SnBe$_2$Li$_4$Ge (P$\bar{4}$m2) | DFT (r2SCAN) | energy of mixing ΔE$_{mix}$ (reference states: Li$_2$BeSn and Li$_2$BeGe, both in space group F$\bar{4}$3m): 12.61 meV per atom